AuSrBa (P2/m, #10) was studied in r2SCAN+SOC (remark: doubtful), where its alloy formation enthalpy from the P3̄m1 parent compounds Ba₂Au and Sr₂Au equals 3.402 meV/atom.